Ta₂HfN [P4/nmm, tetragonal], P = 6 GPa by DFT-LDA => average DOS within approximately ±0.2 eV of the Fermi level 0.656 states/eV per atom
CdCaO₂ [P4/mmm, tetragonal] by vdW-DF-cx => average volume per atom 13.3 Å3/atom
Ag2ZnPbTe4 [I-4] by DFT-LDA (remark: without LO-TO splitting) => ω_max(Γ) 183 1/cm
AlGaInN₃ [P6₃mc, hexagonal] by r2SCAN meta-GGA => lowest zone-center optical phonon frequency (negative if imaginary) 56.77 1/cm, κ_l,avg (300 K) 72.50 W m⁻¹ K⁻¹, lattice thermal conductivity perpendicular to the c axis at 300 K 86.31 W m⁻¹ K⁻¹, direction-averaged lattice contribution to the thermal conductivity at 300 K with every element isotopically pure 74.45 W m⁻¹ K⁻¹
GaMnInF₆ [P312, trigonal], (0001) in-plane biaxial strain of -1.5% by DFT (PBEsol) => maximum atom-resolved spin moment 4.338 Bohr magnetons, energy relative to the unstrained structure 2.089 meV/atom, direction-averaged in-plane stress σ_ip (positive for tension) -1.358 GPa
In₅N₄ [R3̄m, rhombohedral] by vdW-DF3-opt1 => average volume per atom 14.1 Å3/atom
Au₉Nb₂Ti [P3̄m1, trigonal] by PBEsol+SOC (remark: doubtful: a missing or small moment may come from starting with too little spin, or none) => total magnetic moment per atom 0.00 μB per atom
Ge₄As₃PSe₄ [P1, triclinic] by HSE06+D3(BJ) => computed E_gap 1.00 eV
ordered In₀.₅Al₀.₅S [I4/mcm, tetragonal] by LAK => computed E_gap 0.16 eV
RhScLiP [F4̄3m, cubic] by r2SCAN50 => computed E_gap 2.71 eV
ordered HgSe₀.₈Te₀.₂ [R3m, rhombohedral], ε_[0001] = +2.4%, uniaxial by DFT (PBEsol) (remark: without LO-TO splitting) => ω_max(Γ) 170 1/cm
Zn₃BeTe₄ [P4̄3m, cubic], (001) in-plane biaxial strain of -3% by TM => average volume per atom 25.5 Å3/atom
Mo₂TiS₅Se [P3m1, trigonal] by rVV10 => lowest zone-center optical phonon frequency (negative if imaginary) 24.07 1/cm
LaInSe2 [R3m] by HSE06 hybrid DFT => computed E_gap 1.72 eV
Cs3NaMoWO8 [P3m1], +1% biaxial strain in the (0001) plane by RS-DDH => computed E_gap 7.95 eV
SrLiZn [P4/nmm] by r2SCAN meta-GGA => volumetric mass density 3.212 g/cm^3, average distance from each atom to its closest neighbor 3.019 Å, a-axis lattice constant 4.566 Å, unit cell dimension c 7.931 Å, mean Li-site bond distance (CN = 12) 3.198 Å